Calculations on the reaction CH2NCCH* → CHCN* + CH2* on Al/Cu-terminated η2-CuAl(001) (axes b < c < a) with rev-vdW-DF2 (remark: not checked against measurements) yield a surface reaction energy ΔE, each adsorbate in its own cell of -0.47 eV. With harmonic transition-state theory on rev-vdW-DF2, we obtain for the reaction Ir(Me-amd)(CO)2* → Ir(CO)2* + Me-amd* on Ir(111) precovered with 1.9 Me-amd per nm² (1.61 nm² cell, Me-amd: N,N'-dimethylacetamidinate) (remark: this method missed its lab check on clean surfaces' barriers; DFT didn't follow the whole path; may be too fast, as any rise to the separated fragments isn't counted) a log10 k_fwd (s⁻¹) at 200 °C of 10.5, a log10 k_fwd (s⁻¹) at 300 °C of 11.2, a log10 k_fwd (s⁻¹) at 400 °C of 11.6 and a log10 of the reactive uptake coefficient at 300 °C, excluding site blocking by the layer of 0.0. Calculations on a C atom (in a molecule with no bond to the surface; bonded to 2 H, O and C; C-O 1.44 Å, C-C 1.51 Å) of intact adsorbed (3-aminopropyl)triethoxysilane on amorphous SiO2 bearing 4.1 OH groups per square nanometer (coverage = 0.69/nm2) with r²SCAN ΔSCF on r²SCAN+rVV10 geometries (remark: not checked against measurements; one small patch, and a learned potential made the glass; the surface is metastable, as it has a lower form) yield a core-level C 1s binding-energy shift (relative to C bonded to 2 H, O and C in gaseous APTES) of 0.03 eV and an initial-state part of the C 1s shift (relative to C bonded to 2 H, O and C in gaseous APTES) of 0.76 eV. Calculations on Zn on Ga's site next to a vacancy of Ga in wurtzite GaN (P63mc) (charge -1, spin 3/2, about C1 symmetry, nucleus: N with 3 Ga at 1.93 Å, 3.6 Å from the atom with the most spin) with HSE06 yield a p-projected spin magnetization within the atom's PAW sphere of 0.530 electrons. With r²SCAN on r²SCAN+rVV10 geometries, we obtain for the reaction Ga-O + HBr → Ga-Br + H-O of one molecule with one Ga-O bond in amorphous InGaZnO4 (at one 1.89 Å bond picked as typical, with the attacked Ga bonded to 5 O, and the leaving O to 2 Ga, 1 Zn and 1 In at angles of 97°, 99° and 136° to the bond) (remark: the same calculation in r2SCAN+rVV10 missed its lab check on reaction energies; a learned potential made the glass; other bonds change too; the search is unsure in glasses with a metal; the molecule falls apart with no barrier; the attacked bond doesn't fully break; includes a lasting rearrangement of the glass) a product-state energy with the free molecule plus empty glass as the zero of energy (negative = more stable) of 1.39 eV. Calculations on an unsupported Ø 0.78 nm nanowire with [110] axial orientation, made of cubic ScAl (Pm-3m) (12-atom Al6Sc6 repeat unit, axial transport at 300 K) with r²SCAN (remark: not checked against measurements; magnetic here, unlike the bulk, perhaps spuriously) yield a ballistic Landauer conductance of 1.15 G₀, a Sharvin conductance per unit area of 0.184 ×10¹⁵ S/m², a bulk-normalized ballistic conductance per area of 0.476, a σ/σ_bulk in the constant relaxation time approximation with τ = τ_bulk of 0.252 and a percentage of ballistic conductance carried by majority-spin electrons of 56 %. Calculations on tetragonal niobium monophosphide (NbP) (I4_1md) (structure type NbAs, tensile axis ∥ [001], other σ_ij = 0) with r²SCAN yield a strain energy at 30% tensile strain of 624.6 meV per atom, a strain energy at 32.5% tensile strain of 705.3 meV per atom, a strain energy at 35% tensile strain of 785.6 meV per atom and a strain energy at 37.5% tensile strain of 864.4 meV per atom. With r²SCAN molecular dynamics, we obtain for one impact of a neutral 5 eV Cl atom on free-standing SLG (incident along the normal, aimed at a point 0.1 Å from the highest C atom, on a line that passes 0.10 Å from C at the top and 1.36 Å from C at the top, slab at 0 K, depths below the host's highest atom, negative above it) (remark: one trajectory, not a mean) a slab KE at t = 1.3 fs of 0.00 eV, a slab KE at t = 12.2 fs of 0.00 eV, a slab KE at t = 23.1 fs of 0.06 eV, a slab KE at t = 36.7 fs of 0.86 eV, a slab KE at t = 38.6 fs of 1.51 eV and a slab KE at t = 78.2 fs of 2.78 eV. Calculations on the etch step (*Ge)GeF3 + HCl(g) → *GeH + GeClF3(g) (HCl breaking the last Ge-Ge back bond; once the site has reacted with 2 F2) on Ge(111), with one F on each top Ge atom (1.25 nm² cell) with HSE06-D3(BJ)//r²SCAN+rVV10 (remark: not checked against measurements; an adsorbed atom starts beneath the surface) yield an adsorption energy of the unreacted molecule (negative = exothermic) of -0.22 eV and a reaction energy ΔE = E(separated products) − E(separated reactants), best site found of -0.29 eV. With optB88-vdW//rev-vdW-DF2, we obtain for the reaction Ru(chd)(CO)3* → Ru(chd)(CO)2* + CO* on Ru(10-15) precovered with 1.2 chd per nm² (1.69 nm² cell, chd: 1,3-cyclohexadiene) (remark: the same calculation in rev-vdW-DF2 missed its lab check on clean surfaces' barriers) a transition-state energy relative to the gas-phase reactant of -3.47 eV and a difference in gas-referenced transition-state energy between the covered and clean surfaces (covered − clean) of 0.25 eV. With PBEsol on HSE06 geometries, we obtain for a P substitutional on Si (P_Si) in zircon (ZrSiO4) (charge -2, spin 1/2, about C1 symmetry, nucleus: P with 3 O at 1.65 to 1.83 Å and 1 Si at 2.45 Å, part of the defect and with the most spin) (remark: this charge is never the stable one; the isotropic part lacks core polarization; in a test radical the isotropic part was over 25% off the all-electron value) an isotropic ³¹P hyperfine coupling constant of 1520 MHz and a dipolar ³¹P hyperfine coupling T (A∥ = A_iso + 2T) of 156 MHz. With ωB97X-D3(BJ), we obtain for the transition state of the gas-phase ligand exchange Sc(Me-amd)3 + BH3 → ScH(Me-amd)2 + BH2N(C(CH3)(NCH3))(CH3) (singlet path, step 1 of 2; Me-amd: N,N'-dimethylacetamidinate) an imaginary-mode wavenumber (magnitude) of 67 cm⁻¹ and a q_Hirshfeld (first reactant fragment) of 0.04 e. Calculations on diffusion of interstitial Cl in orthorhombic titanium disilicide (TiSi2) (Cmcm) (Cl replacing Si by kick-out, maximum-energy transition state for long-range migration in all three dimensions, coordination of Cl: 3 Si + 4 Ti, host Si shifted off lattice sites) with r²SCAN yield a ħω of Cl (softer of two modes perpendicular to the path, fixed host) of 35 meV and a higher vibrational energy ħω of Cl perpendicular to the migration path (host atoms fixed) of 43 meV. With LAK on r²SCAN geometries, we obtain for an H atom (neighbours Zn at 1.58 Å (which has 3 O), Ga at 1.79 Å (4 O); nearest O at 2.34 and 2.59 Å) at an O vacancy holding one H (charge 0; as H on metal; the missing O was bonded to 1 Ga and 3 Zn; nearest metals Zn at 1.8 Å, Ga at 1.9 Å, Zn at 1.9 Å, Zn at 2.0 Å and Zn at 3.7 Å) in amorphous GaZnO_x (Ga/Zn = 1/1) (remark: not checked against measurements; a learned potential made the glass; it may ionize in a larger cell; this form is never the stable one in HSE06) a ¹H isotropic hyperfine coupling constant of 92 MHz, a ¹H HFCC (smallest-magnitude principal component) of 87.0 MHz, a principal hyperfine parameter A_ii of ¹H (second largest in magnitude) of 88.0 MHz and a ¹H HFCC (largest-magnitude principal component) of 101 MHz. Calculations on the ligand transfer F* + AlCl3 → Cl* + AlFCl2, which hands Cl to a top Ga atom (originally bonded to 5 F) on GaF3(01-12), fivefold site (lateral cell area of 2.01 nm²) with RPBE//r²SCAN+rVV10 (remark: not checked against measurements; the ligand ends on another atom) yield an energy of the separated products relative to the most strongly bound state found of 1.36 eV. With r²SCAN, we obtain for an In atom (neighbours O at 2.02, 2.08, 2.23 and 2.24 Å; H at 1.79 Å; nearest metal Ga at 2.89 Å; 1.79 Å from the defect) at an O vacancy holding two H (charge +2; as one H on metal and a hydroxyl; the missing O was bonded to 3 In and 1 Ga; nearest metals In at 2.0 Å, In at 2.2 Å, Ga at 2.4 Å, In at 2.8 Å and In at 3.8 Å) in amorphous InGaO_x (In/Ga = 1/1) (remark: such values missed their lab check, which had only other elements; a learned potential made the glass) a quadrupole coupling constant C_Q of ¹¹⁵In of 227 MHz and an EFG tensor asymmetry of 0.57.